Calculated properties

Compound  Symmetry  Case  Theory  Remark  Principal ¹⁷O hyperfine value (smallest in size) [MHz]  Principal ¹⁷O hyperfine value (middle in size) [MHz]  Principal ¹⁷O hyperfine value (largest in size) [MHz]  Core-polarization part of the isotropic ¹⁷O hyperfine coupling [MHz]
ferroelectric orthorhombic HfO$_2$  -  complex formed by Ta replacing Hf and Mg replacing Hf (Ta$_{Hf}$–Mg$_{Hf}$), charge 0, spin 1/2, about C1 symmetry, nucleus: O with 3 Hf at 2.01 to 2.22 Å, 2.58 Å from the atom with the most spin  HSE06  this charge is never the stable one; the electron may be partly the host's own  -0.94  -1.17  -36.9  9.96
baddeleyite (ZrO$_2$)  -  complex formed by an O self-interstitial and Ti replacing Zr (O$_{i}$–Ti$_{Zr}$), charge -1, spin 1/2, about C1 symmetry, nucleus: O with 3 Zr at 2.05 to 2.18 Å, 2.53 Å from the atom with the most spin  HSE06  this charge is never the stable one  -1.79  -1.88  -19.2  4.65
alpha-Al2O3  R-3c  Y on Al's site next to Y on Al's site, charge -1, spin 1/2, about C1 symmetry, nucleus: O with 2 Al at 1.79 to 1.94 Å and 2 Y at 2.08 to 2.18 Å, 2.08 Å from the atom with the most spin  HSE06  -  2.68  3.65  -7.90  1.29